Computed values

SrRhCoSi2 in I-4m2, (100) surface, 4.0 Å film by PBEsol => surface energy 1.67 J m-2
beta-silver cadmium iodide(101) in I4̄2m, tetragonal, 5.7 Å thick film by LDA (remark: doubtful: it includes the strain energy of another functional's geometry) => surface energy 0.15 J m-2
La₃GeS₂(001) in Immm, orthorhombic, 12.5 Å thick film by r²SCAN+SOC => surface energy 0.87 J m-2
Ni₂Nb₂GeSi(010) in Pmc2₁, orthorhombic, 14.2 Å thick film by PBEsol => surface energy 2.59 J m-2
HfFe₂Si₂(010) in Pbcm, orthorhombic, 6.9 Å thick film by r²SCAN (remark: doubtful: it includes the strain energy of another functional's geometry) => surface energy 2.34 J m-2
CuIrLaCa(010) in Amm2, orthorhombic, 10.1 Å thick film by r²SCAN => surface energy 1.18 J m-2
BiMg₈(100) in I4/mmm, tetragonal, 4.9 Å thick film by PBEsol => surface energy 0.79 J m-2
HfY₂N₃(001) in I4/mmm, tetragonal, 14.1 Å thick film by r²SCAN+SOC => surface energy 1.03 J m-2
InAg₄Sc₅(110) in P4/mmm, tetragonal, 4.8 Å thick film by PBEsol => surface energy 1.26 J m-2
lanthanum zinc titanate(010) in P2₁/c, monoclinic, 5.6 Å thick film by PBEsol => surface energy 1.01 J m-2
Bi₃Au₃Ba(0001) in P6₃/m, hexagonal, 12.0 Å thick film by HSE06 (remark: doubtful: it includes the strain energy of another functional's geometry) => surface energy 0.37 J m-2
Au₃Ca₂Sr(101) in P4/mmm, tetragonal, 13.8 Å thick film by HSE06 (remark: doubtful: it includes the strain energy of another functional's geometry) => surface energy 0.74 J m-2
IrF4 in Fdd2, (010) surface, 9.5 Å film by r²SCAN => surface energy 0.68 J m-2
Al₃AgTa₂(101̄0) in P6₃/mmc, hexagonal, 13.4 Å thick film by PBEsol => surface energy 2.18 J m-2
AgPrSb₂(100) in P4/nmm, tetragonal, 4.3 Å thick film by PBEsol => surface energy 0.96 J m-2
InCuAg₃(100) in Pnma, orthorhombic, 10.5 Å thick film by PET-OMAD-S (machine-learned potential) => surface energy 1.22 J m-2